When an In atom (bonded to 5 O; to 6 O without the defect; 2.90 Å from the defect) at an O vacancy holding one H (charge -1; as H on metal; the missing O was bonded to 1 In and 2 Ga; nearest metals Ga at 1.7 Å, Ga at 1.9 Å, In at 1.9 Å, In at 3.2 Å and In at 3.3 Å) in indium gallium oxide (amorphous, 2 In per 1 Ga) is calculated with HSE06 on r2SCAN geometries (remark: such values missed their lab check, which had only other elements; a learned potential made the glass; it may ionize in a larger cell; metals trap two of the electrons, and in HSE06 such forms are almost never as stable as charge +1; the sign means little, as η is near 1), the quadrupole coupling C_Q of ¹¹⁵In is 239 MHz. We ran r2SCAN on a Zn atom (with a share of the trapped electrons; neighbours O at 1.97, 2.04 and 2.13 Å; nearest metal In at 2.57 Å; 2.4 Å from the defect) at interstitial H (charge -1; as a hydroxyl; nearest metals Zn at 2.4 Å, Zn at 2.4 Å, Zn at 2.4 Å, Ga at 2.6 Å and In at 2.7 Å) in amorphous In-Ga-Zn oxide (In:Ga:Zn = 1:3:2) (remark: such values missed their lab check; a learned potential made the glass; metals trap two of the electrons, and in HSE06 such forms are almost never as stable as charge +1; includes a lasting rearrangement of the glass) and found that its quadrupole coupling C_Q of ⁶⁷Zn is 15.9 MHz and its field-gradient asymmetry η is 0.89. We ran r2SCAN on HSE06 geometries on Al on Si's site next to B on Si's site in beta-Si3N4 (P63/m) (charge -1, spin 1/2, about Cs symmetry, nucleus: B with 4 N at 1.59 to 1.63 Å, part of the defect, 1.63 Å from the atom with the most spin) (remark: in a test radical the isotropic part was over 25% off the all-electron value) and found that its isotropic ¹¹B hyperfine coupling a is -20.8 MHz and its axial ¹¹B hyperfine coupling b (A∥ = a + 2b) is 1.90 MHz. When Sc(MeCp)3 adsorbed on Sc/Si-terminated ScSi(010) (axes c < a < b) is calculated with detailed balance with unit sticking on optB88-vdW//rev-vdW-DF2 (remark: the same calculation in rev-vdW-DF2 missed its lab check on binding energies; an adsorbed state has a lower form, perhaps behind a barrier), the log10 of the desorption rate constant in s⁻¹ (200 °C) is -2.0, the log10 of the desorption rate constant in s⁻¹ (300 °C) is 1.8 and the log10 of the desorption rate constant in s⁻¹ (400 °C) is 4.5.